ScBiGa$_{2}$O$_{6}$ (space group P-3, #147) by mBEEF (remark: doubtful: it includes the strain energy of another functional's geometry) => E$_{form}$ -2.28 eV per atom
BaInTe$_{2}$F (space group P4/mmm, #123) by PET-MAD-S 1.6 (machine-learned potential) => mean atomic volume 29.8 Å3/atom